Calculated properties

crystal, space group, system, experiment, functional, remark, EA [eV]
zinc blende Si0.5Ge0.5(110) slab, -, "H-passivated thin film, t = 15.8 Å", -, PBE0@PBE, -, 3.0
monoclinic GeSn2N4(010) slab, No. 11, 8.3 Å slab, -, DFT (PBEsol), -, 5.6
B2 CsCl(110) slab, -, 8.6 Å slab, -, DFT (PBEsol), -, 1.0
trigonal Mg3SSeTe(11-20) slab, No. 156, 4.2 Å slab, -, r2SCAN meta-GGA, -, 2.9
trigonal ordered Cd0.25Zn0.75O(11-20) slab, No. 156, 5.0 Å slab, -, DFT (PBE), -, 4.6
BiInSe3, -, "sheet, under -0.8% of biaxial strain in its plane", -, WC, doubtful, 5.1
rhombohedral Be3CdS3Se(11-20) slab, No. 160, 7.2 Å slab, -, HSE03, -, 3.1
rhombohedral Ag2Cu3Cl4Br(11-20) slab, No. 160, 7.9 Å slab, -, DFT (PBE), -, 4.2
Zn6TeS2Se3, C2, "(100) surface, 6.0 Å film", -, RPBE, -, 3.5
rhombohedral ordered In0.5Ga0.5Se0.5Te0.5, No. 160, "two-dimensional structure, 2 ML", -, DFT-LDA, doubtful, 4.9
Ge3Sb6Se2STe9, -, two-dimensional structure, -, DFT (PBEsol), doubtful, 4.8
monoclinic ordered PtS0.5Se1.5, No. 6, "two-dimensional structure, number of layers: 1", -, r²SCAN+rVV10, doubtful, 4.3
YInAl2N4, R3m, "(11-20) surface, 7.8 Å film", -, DFT (PBE), -, 2.9
rhombohedral ordered Cd0.5Hg0.5Se0.5Te0.5(11-20) slab, No. 160, 6.7 Å slab, -, DFT (PBEsol), -, 4.4
orthorhombic MgSiN2(100) slab, -, 5.3 Å slab, -, HSE06@PBE, -, 2.2
monoclinic ordered Sn0.5Ge0.5Te(010) slab, No. 8, 6.4 Å slab, -, HSE03, -, 4.2
alpha-Sn(001) slab, -, "H-passivated thin film, t = 11.6 Å", -, AM05, -, 4.2
SiO2, I-4, "(110) surface, 18.8 Å film", SiO2 (phase not stated): electron affinity = 0.9 eV, PBE0@PBE, -, 3.5
orthorhombic SnGe4Si(010) slab, No. 44, "H-passivated thin film, t = 4.1 Å", -, DFT (PBEsol), -, 3.4
chalcopyrite ZnSnP2(110) slab, -, 6.0 Å slab, "ZnSnP2 (chalcopyrite, I-42d): electron affinity = 4.25 eV", DFT (PBEsol), -, 5.1
trigonal ordered In0.5Al0.5Sb(11-20) slab, No. 156, 6.7 Å slab, -, optB88-vdW, -, 4.4
GeSc2Se2Te2, Imm2, "(100) surface, 8.5 Å film", -, PW91, -, 4.1
Ga2AsSb, P3m1, "(11-20) surface, 8.4 Å film", -, vdW-DF2, -, 4.0
tetragonal Tl2ZnGeSe4(100) slab, No. 121, 4.0 Å slab, -, DFT (PBEsol), -, 4.6